Computed values

[PBEsol] CoNiInSb (Pmma), neutral In_Sb, cell size N_atoms = 32: mean outward displacement of first-shell atoms from the defect site = 0.076 Å, largest host-atom relaxation distance = 0.146 Å
[r2SCAN] HfZrCTe (P6_3mc), neutral V_Te, cell size N_atoms = 32: mean outward displacement of first-shell atoms from the defect site = -0.006 Å, largest host-atom relaxation distance = 0.048 Å
[r2SCAN] Ca2Pd3Si (R-3m), neutral V_Pd, cell size N_atoms = 24: mean outward displacement of first-shell atoms from the defect site = -0.007 Å, largest host-atom relaxation distance = 0.120 Å
[r2SCAN] CaPb3 (Pm-3m), neutral Ca vacancy, 32-atom cell: mean outward displacement of first-shell atoms from the defect site = -0.090 Å, largest host-atom relaxation distance = 0.090 Å
[r2SCAN] La2Rh2Au (P4/mbm), neutral V_Au, cell size N_atoms = 30: mean outward displacement of first-shell atoms from the defect site = 0.302 Å, largest host-atom relaxation distance = 0.303 Å
[r2SCAN] LaY2In (I-4m2), neutral V_In, cell size N_atoms = 36: mean outward displacement of first-shell atoms from the defect site = 0.051 Å, largest host-atom relaxation distance = 0.229 Å
[r2SCAN] Zr2Co6B (Fm-3m), neutral V_Zr, cell size N_atoms = 36: mean outward displacement of first-shell atoms from the defect site = -0.060 Å, largest host-atom relaxation distance = 0.075 Å
[r2SCAN] Sc2AsSe (P4/mmm), neutral V_As, cell size N_atoms = 32: mean outward displacement of first-shell atoms from the defect site = 0.093 Å, largest host-atom relaxation distance = 0.106 Å
[r2SCAN] Nb3WMo4 (P4/mmm), neutral V_Nb (site 1 of 2), cell size N_atoms = 32: mean outward displacement of first-shell atoms from the defect site = -0.022 Å, largest host-atom relaxation distance = 0.025 Å
[r2SCAN] Ta5W4Pd (P4/mmm), neutral Ta vacancy (next to 4 Pd, 6 Ta and 4 W), 40-atom cell (remark: doubtful: the result may have an error that comes from the set-up or the analysis): mean outward displacement of first-shell atoms from the defect site = -0.044 Å
[r2SCAN] Zr8CN7 (P4/mmm), neutral V_N (site 3 of 4), cell size N_atoms = 32: mean outward displacement of first-shell atoms from the defect site = 0.036 Å, largest host-atom relaxation distance = 0.039 Å
[r2SCAN] Zn8SeTe7 (P3m1), neutral V_Te (site 1 of 7), cell size N_atoms = 48: mean outward displacement of first-shell atoms from the defect site = -0.409 Å, largest host-atom relaxation distance = 0.861 Å
[r2SCAN] Zr8Ge2C3N3 (P-3m1), neutral C_N (site 2 of 2), cell size N_atoms = 48: mean outward displacement of first-shell atoms from the defect site = 0.002 Å, largest host-atom relaxation distance = 0.043 Å
[r2SCAN] Mg6IrPd2 (P-3m1), neutral V_Mg (next to 3 Ir, 7 Mg and 4 Pd), cell size N_atoms = 36: mean outward displacement of first-shell atoms from the defect site = -0.204 Å, largest host-atom relaxation distance = 2.785 Å
[PBEsol] cubic Laves phase PuAl2, neutral Al_Pu, cell size N_atoms = 24: mean outward displacement of first-shell atoms from the defect site = 0.008 Å, largest host-atom relaxation distance = 0.015 Å
[r2SCAN] post-perovskite NaZnF3 (Cmcm), neutral Na vacancy, 30-atom cell: mean outward displacement of first-shell atoms from the defect site = 0.100 Å, largest host-atom relaxation distance = 0.141 Å